Simulation summary

a free-standing (110) film of 6 cation layers cut from tetragonal (P42/nmc) ZrO2 (indexed on a 3.6 × 3.6 × 5.2 Å cell, with 1 HCl taken up on each face per 26 Å² cell) was studied in r2SCAN on r2SCAN+rVV10 geometries (remark: not checked against measurements; it may have no barrier to the lower form; sensitive to the arrangement of H; only metastable), where its absolute difference in E_vac between the top and bottom surfaces equals 0.13 eV.